At the rev-vdW-DF2 level, the Hf(NH2)Br4 adsorbate on the Hf/N-terminated HfN(100) facet shows a shortest Hf-N distance (adsorbate Hf, surface N) of 2.27 Å, a shortest Hf(adsorbate)–Hf(surface) bond length of 3.30 Å, a shortest Br-Hf distance (adsorbate Br, surface Hf) of 2.71 Å, a shortest N-Hf distance (adsorbate N, surface Hf) of 2.24 Å, a longest intra-adsorbate Hf-Br bond length of 2.73 Å and a Hf-N bond length of the adsorbed species of 2.20 Å.